Calculated properties

| formula | case | functional | remark | Arrhenius activation energy of the surface reaction starting from the adsorbed state at 250 °C [eV] | log10 k<sub>fwd</sub> (k<sub>fwd</sub> in s⁻¹, adsorbed reactant) at 250 °C | log10(k<sub>rev</sub>/s⁻¹) at 250 °C | decadic logarithm of the reaction probability per incident molecule at 250 °C |
|---|---|---|---|---|---|---|---|
| amorphous SiO<sub>2</sub> with 4.1 OH/nm² | reaction O-H* + Hf(NEtMe)4 → O-Hf(NEtMe)3* + HNEtMe (Hf(NEtMe)4 = tetrakis(ethylmethylamido)hafnium) at a full inhibitor layer of bis(dimethylamino)dimethylsilane (bound by SiMe2(NMe2)2 + H* → SiC4H12N* + C2H7N; 2.1 per nm²), less one molecule per cell,, 1.45 nm² cell, gas at 10 Pa | transition-state theory on rev-vdW-DF2//r2SCAN+rVV10 | not checked against measurements; one patch of a glass that a learned potential made; the reference layer relaxed to a lower form; the slab has a lower form; with estimated vibrations | 0.34 | 10.0 | 4.8 | -3.4 |